First-principles data

With r2SCAN+rVV10, we obtain for a surface Al atom (bonded to F and 3 N; 1.7 Å below the adsorbate-free surface's top heavy atom; one of 5 alike) beside intact adsorbed SiH2Cl2 on partially F-terminated AlN(0001) (three F to every four top Al atoms) (adsorbate coverage of 1.00 per nm²) (remark: the slab has an unscreened polarization field; at best metastable, as a reacted form is lower; a bond of the surface opens) a bond length Al-F of 1.65 Å, a shortest bond length Al-N of 1.89 Å and a longest bond length Al-N of 1.91 Å. Calculations on an ordered monolayer of C6H6O (R-OH → RO* + H*, R = phenyl, H* on a surface anion) on bare tetragonal SrTiO3(001), TiO2-ended (3-molecule cell, 4.95 molecules/nm²) with rev-vdW-DF2 (remark: this kind of calculation missed its lab check; such changes were mostly too negative) yield a change in work function on coating (the step in the vacuum level, with no band bending) of -0.53 eV. With rev-vdW-DF2, we obtain for the surface reaction Nb(CH3)3Cl2* → Nb(CH3)3Cl* + Cl* over Si-terminated NbSi2(10-12) with a preadsorbed Cl density of 7.8 per nm² (simulation cell of 1.53 nm² in the surface plane) (remark: this method missed its lab check on clean surfaces' barriers; the layer has a lower arrangement that the search missed; the surface itself rearranges; the layer rearranges into a higher form than its reference, and a lower one may exist) an energy of the transition state relative to the gas-phase reactant of 2.88 eV. With r2SCAN, we obtain for the fcc Cu Σ5(310)[001] symmetric tilt grain boundary with substitutional W (W at one atom per 0.20 nm² of GB, loading along the GB normal at 0 K, no Poisson relaxation, 40-site bicrystal cell, narrowest dimension 3.6 Å, GB separation 12 Å, strain from clean bicrystal length L0, σ > 0 in tension) a normal stress (at 18% strain) of 21.3 GPa and a normal stress (at 19.5% strain) of 21.9 GPa. With HSE06, we obtain for Cd replacing Mg in MgO (charge +1, spin 1/2, about D2h symmetry, nucleus: O with 5 Mg at 2.12 to 2.16 Å and 1 Cd at 2.14 Å, with the most spin, mean of 2 alike) an isotropic ¹⁷O hyperfine coupling a of -27.7 MHz, an axial ¹⁷O hyperfine coupling b (A∥ = a + 2b) of -37.2 MHz, a quadrupole coupling eQVzz/h of ¹⁷O of -5.81 MHz, a field-gradient asymmetry η of 0.00, a net spin on the atom (in its Voronoi cell) of 0.224 electrons and a net s spin on the atom (in its PAW sphere) of 0.005 electrons. With HSE06 ΔSCF on r2SCAN+rVV10 geometries, we obtain for an I atom (bonded to Hf; accepting an H bond from N; one of 3 alike) of intact adsorbed HfI4 on a-Si2N2O with 1.7 NH2/nm², 3.4 OH/nm² and 3.4 NH/nm² (adsorbate coverage of 0.85 per nm²) (remark: its lab check passed, but had no case like this; one small patch, and a learned potential made the glass; the surface is metastable, as it has a lower form; a bond of the surface opens) a core-level I 3d5/2 binding energy (from the vacuum level of the adsorbate-free surface, calibrated to one measured line) of 623.79 eV. With rev-vdW-DF2, we obtain for P_S in free-standing monolayer 2H-MoS2 under 4% biaxial tensile strain (remark: not checked against measurements) a formation energy when neutral (from black P and α-S) of 1.68 eV. Calculations on off-center O on the Si site in NiSi (Pnma, #62) with PBEsol + defect scattering theory (remark: not checked against measurements) yield a residual resistivity in the dilute limit (averaged over directions) of 27.0 μΩ cm per at.%. With r2SCAN on r2SCAN+rVV10 geometries, we obtain for an O atom (bonded to C; one of 3 alike) of intact adsorbed dicobalt hexacarbonyl tert-butylacetylene on clean monoclinic HfO2(-111) slab (adsorbate coverage of 0.76 per nm²) (remark: at best metastable, as a reacted form is lower; less sure, as electrons probably drifted into a level that the hole pulls down) a Bader charge of O (with the core hole, counting its charge) of -0.74 e and an adsorbate's gain of Bader electrons with the core hole (which overstates the charge transfer) of 0.14. Calculations on loss of one H atom from adsorbed CH2CCH2 to the surface, forming CH2CCH* and H*, on Al-terminated NiAl(100) with rev-vdW-DF2 (remark: this method missed its lab check) yield an activation barrier from the adsorbed reactant of 1.01 eV and an energy of the transition state relative to the gas-phase reactant of -1.81 eV. With r2SCAN+rVV10, we obtain for a C atom (bonded to 3 H and N; one of 6 alike) of intact adsorbed HfCp(NMe2)3 on bare β-Si3N4 (0001) surface (adsorbate coverage of 0.67 per nm²) (remark: the surface is metastable, as it has a lower form; partly dissociated, with a bond stretched by over 18%; at best metastable, as a reacted form is lower) a shortest bond length C-H of 1.08 Å, a longest bond length C-H of 1.10 Å, a bond length C-N of 1.45 Å and a height above the adsorbate-free surface's top heavy atom of 4.2 Å. Calculations on a polar o-phase (Pca21) Hf0.5Zr0.5O2 (101) film with 8 layers of metal ions and vacuum on both sides (1 × (H⁺ attached to the negative side, Cl⁻ to the positive side) per 37 Å² cell, Hf and Zr occupying alternate planes, polar along c) with LDA on r2SCAN+rVV10 geometries (remark: not checked against measurements; the bare film is only metastable) yield an energy change from the bare film (per pair of charges put on the faces, taking up HCl, negative if favorable) of -3.592 eV. With PBEsol on HSE06 geometries, we obtain for the complex formed by C replacing O and Sn replacing In in bixbyite In2O3 (Ia-3, #206) (net charge 0, electron spin 1/2, host In site with 6 bonds to O averaging 2.18 Å, symmetry close to C1) a net spin on all the C atoms of 0.64 electrons, a net spin on all the In atoms of 0.07 electrons, a net spin on all the O atoms of 0.29 electrons and a net spin on all the Sn atoms of 0.00 electrons. With rev-vdW-DF2, we obtain for atomic O adsorbed on Rh(111) precovered with 11.9 F per nm² (1.01 nm² cell) (remark: this method missed its lab check on clean surfaces) a formation energy (against H2O(g) and H2(g)) of 1.11 eV and a change in adsorption energy from the clean surface (positive if weaker) of 0.89 eV. With r2SCAN+rVV10, we obtain for the reaction Si-H + NH3 → Si-NH2 + H2 of one molecule with one Si-H bond in amorphous Si:H at 10 at.% H concentration (cell composition H12Si108) (at one 1.5 Å bond picked as typical, with the attacked Si bonded to H at 1.50, Si at 2.35, Si at 2.36 and Si at 2.36 Å, and the leaving H to 1 Si, at the transition state) (remark: a learned potential made the glass; the highest of 2 saddles) an imaginary wavenumber with the rest of the glass held still of 1049 cm-1, a distance from the attacked Si to the leaving H of 2.66 Å, a distance from the attacked Si to the molecule's N of 1.80 Å, a distance from the molecule's N to the transferred H of 1.28 Å and a distance from the leaving H to the transferred H of 1.04 Å. With RPBE//rev-vdW-DF2, we obtain for AlClF2/RuAl(110) with mixed Al/Ru termination (remark: the same calculation in rev-vdW-DF2 missed its lab check on binding energies; some starts fell apart, so it may be short-lived) a harmonic free energy of adsorption at 10 Pa (200 °C) of 0.12 eV, a harmonic free energy of adsorption at 10 Pa (300 °C) of 0.37 eV and a harmonic free energy of adsorption at 10 Pa (400 °C) of 0.63 eV.